DFT results

Cd1 S2 Zn1 [P3m1], -2.4% axial strain in the [11̄00] direction / PBE+D3(BJ) / E_strain: 2.160 meV per atom / applied uniaxial stress (σ > 0 for tension): -1.190 GPa
Ga1 In1 N2 [P4̄m2], +1% axial strain in the [110] direction / GFN1-xTB (tight binding) / mean atomic volume: 14.9 Å³/atom